First-principles data

When monoclinic barium bismuth tantalum oxide Ba2BiTaO6 in No. 12 is calculated with rSCAN (remark: doubtful: it includes the strain energy of another functional's geometry), the ΔE relative to Amm2 is -122.6 meV atom⁻¹.
When rhombohedral Pb2SSe in No. 166 is calculated with rev-vdW-DF2, the ΔE relative to Amm2 is -46.98 meV atom⁻¹.
When cubic BaTiO3 in No. 221 is calculated with PET-OMat-S (machine-learned potential), the ΔE relative to Amm2 is 14.84 meV atom⁻¹.
When tetragonal barium strontium zirconium oxide BaSrZr2O6 in No. 123 is calculated with PBEsol, the ΔE relative to Amm2 is 0.59 meV atom⁻¹.